{"formula": "Mg2FeAsO6", "sg": "R3, No. 146", "case": "calculated at 600 K", "xc": "r2SCAN+U", "cubic forces at classical thermal displacements percent of harmonic": 19, "four phonon percent of heat carrying phonons scattering": 7, "tunnelling percent of conductivity": 12}